{"compound": "Na2TeF6", "space_group": "P-31m", "system": "P-31m ordering, 33% unlike pairs", "method": "LDA", "relative energy vs. P312 ordering [meV per atom]": 330.5}
{"compound": "CsGeBiI6", "space_group": "P-31m", "method": "HSE", "relative energy vs. P312 ordering [meV per atom]": 55.61}